Within DFT-PBE, Li₂Mn₃F₁₂ in C2 is found to have a calculated density of 3.49 g/cm³, a formation energy with respect to competing phases of 47 meV atom⁻¹ and a cohesive energy Ec of 4.22 eV atom⁻¹.

MnVO₃ in P1̄ was studied in r2SCAN+U, where its calculated density equals 4.82 g/cm³.

Fe₆Rh₂N in Cmmm was studied in DFT-r2SCAN, where its calculated density equals 8.37 g/cm³, its cohesive energy Ec equals 4.91 eV atom⁻¹ and its electronic density of states at the Fermi level N(EF) equals 0.519 per eV per atom.

Na₃ScBr₆ in P3̄1c was studied in DFT-PBE, where its calculated density equals 3.14 g/cm³, its formation energy with respect to competing phases equals 1 meV atom⁻¹ and its cohesive energy Ec equals 3.21 eV atom⁻¹.

Within r2SCAN+U, CdNi₂O₄ in Imma is found to have a calculated density of 6.34 g/cm³, a formation energy with respect to competing phases of 34 meV atom⁻¹ and an electronic density of states at the Fermi level N(EF) of 0.40 per eV per atom.

Within r2SCAN+rVV10, Rb9Mn2Sb2Cl7 in I4/mmm is found to have a calculated density of 3.31 g/cm³, a formation energy with respect to competing phases of 12 meV atom⁻¹ and a cohesive energy Ec of 3.20 eV atom⁻¹.

α-MgSO₄ was studied in DFT-r2SCAN, where its calculated density equals 3.02 g/cm³, its formation energy with respect to competing phases equals -79 meV atom⁻¹ and its cohesive energy Ec equals 4.79 eV atom⁻¹. When it is measured, the density is 2.96 g/cm³ (orthorhombic). When MgSO4 (phase not stated) is measured, the cohesive energy is 2708.1 kJ/mol (298 K).

Within DFT-r2SCAN, Sr4MnO5 in P21/m is found to have a calculated density of 4.95 g/cm³, a formation energy with respect to competing phases of 64 meV atom⁻¹ and a cohesive energy Ec of 5.19 eV atom⁻¹.

Within DFT-r2SCAN, RhBe2 in I4/mmm is found to have a calculated density of 6.79 g/cm³, a formation energy with respect to competing phases of 53 meV atom⁻¹, a cohesive energy Ec of 4.88 eV atom⁻¹ and an electronic density of states at the Fermi level N(EF) of 0.19 per eV per atom. In the lab, RhBe2 (phase not stated) shows a density of 6.775 g/cm³ (X-ray density).

Within DFT-PBE, TiIrAl in P63/mmc is found to have a calculated density of 9.85 g/cm³, a formation energy with respect to competing phases of -7 meV atom⁻¹, a cohesive energy Ec of 6.14 eV atom⁻¹ and an electronic density of states at the Fermi level N(EF) of 0.64 per eV per atom.

Within DFT-r2SCAN, LaCuOS in P4/nmm is found to have a calculated density of 6.15 g/cm³, a formation energy with respect to competing phases of -21 meV atom⁻¹ and a cohesive energy Ec of 5.67 eV atom⁻¹. Experiment gives it a density of 6.14 g/cm³ (measured density).

ZrCl in P4̄3m was studied in r2SCAN+rVV10, where its calculated density equals 5.59 g/cm³, its formation energy with respect to competing phases equals 752 meV atom⁻¹, its cohesive energy Ec equals 4.48 eV atom⁻¹ and its electronic density of states at the Fermi level N(EF) equals 0.84 per eV per atom.

KBiF₄ in I4₁/amd was studied in DFT-r2SCAN, where its calculated density equals 5.53 g/cm³, its formation energy with respect to competing phases equals 30 meV atom⁻¹ and its cohesive energy Ec equals 3.87 eV atom⁻¹.

CsCuFeF₆ in P4₁ was studied in DFT-r2SCAN, where its calculated density equals 4.35 g/cm³, its formation energy with respect to competing phases equals -12 meV atom⁻¹ and its cohesive energy Ec equals 4.12 eV atom⁻¹.

Within DFT-r2SCAN, Sc5As3P in P63/mcm is found to have a calculated density of 4.67 g/cm³, a formation energy with respect to competing phases of 162 meV atom⁻¹, a cohesive energy Ec of 4.88 eV atom⁻¹ and an electronic density of states at the Fermi level N(EF) of 0.69 per eV per atom.

Cr₂VO₃(OH)₃ in Cm was studied in r2SCAN+U+rVV10, where its calculated density equals 4.00 g/cm³ and its formation energy with respect to competing phases equals 31 meV atom⁻¹.

Within DFT-r2SCAN, Ba₂B₅O₉Cl in Cc is found to have a calculated density of 3.69 g/cm³, a formation energy with respect to competing phases of 35 meV atom⁻¹ and a cohesive energy Ec of 6.47 eV atom⁻¹. When Ba2B5O9Cl (Pnn2) is measured, the density is 3.75 g/cm³ (Eu-doped).

Within r2SCAN+rVV10, Cs₄AgCl₃ in Pm3̄m is found to have a calculated density of 3.57 g/cm³, a formation energy with respect to competing phases of 106 meV atom⁻¹ and a cohesive energy Ec of 2.93 eV atom⁻¹.

Within DFT-r2SCAN, LaAlF₆ in Fm3̄m is found to have a calculated density of 3.27 g/cm³, a formation energy with respect to competing phases of 88 meV atom⁻¹ and a cohesive energy Ec of 5.70 eV atom⁻¹.

Cs2Ge2O3 in R-3m was studied in r2SCAN+rVV10, where its calculated density equals 4.74 g/cm³, its formation energy with respect to competing phases equals 117 meV atom⁻¹ and its cohesive energy Ec equals 4.16 eV atom⁻¹.

MgAu₂Sn in Fm3̄m was studied in DFT-PBE, where its calculated density equals 11.11 g/cm³, its formation energy with respect to competing phases equals 77 meV atom⁻¹, its cohesive energy Ec equals 3.01 eV atom⁻¹ and its electronic density of states at the Fermi level N(EF) equals 0.31 per eV per atom.

Sc₂CF₂ in P3̄m1 was studied in r2SCAN+rVV10, where its calculated density equals 3.82 g/cm³, its formation energy with respect to competing phases equals -68 meV atom⁻¹ and its cohesive energy Ec equals 6.31 eV atom⁻¹.

RbTlPb₂S₃ in P1̄ was studied in r2SCAN+rVV10, where its calculated density equals 6.28 g/cm³, its formation energy with respect to competing phases equals 39 meV atom⁻¹ and its cohesive energy Ec equals 3.38 eV atom⁻¹.

Within r2SCAN+rVV10, RbYHgS₃ in Cmcm is found to have a calculated density of 4.91 g/cm³ and a cohesive energy Ec of 4.03 eV atom⁻¹.